Simulation summary

crystal	space group	case	method	result
ZnCN2	I-42d	-	HSE06+BSE	binding energy of the lowest direct exciton 0.792 eV; energy of the lowest bright exciton 4.478 eV; refractive index at 589 nm with excitons 1.979
Ag4Al	I4/m	(110) surface, 9.0 Å film	r2SCAN	mean distance to the nearest neighbour 2.746 Å; distance between the film's outermost nuclei 7.806 Å; shortest distance between two atoms 2.700 Å
EuLiPSe4	Ama2, #40	substitutional arsenic impurity at the phosphorus site (AsP), 25% As	r2SCAN	density of states within about 0.4 eV of the Fermi level 1.190 states/eV per atom; spin polarisation near the Fermi level 95.26 %; net spin moment of the cell 27.84 μB; largest spin moment on one atom 6.863 μB
1T-HfSe2	P-3m1, #164	substitutional molybdenum impurity at the hafnium site (MoHf), 1 in 9	rVV10	substitution energy 3.27 eV